We ran r2SCAN+D3(BJ)-ATM on LiCaCl<sub>3</sub> (R3c, rhombohedral) (remark: doubtful) and found that its CBM effective mass is 1.66 mₑ.

We ran TASK on Cd4MgTe5 (I-4m2) and found that its CBM effective mass is 0.16 mₑ.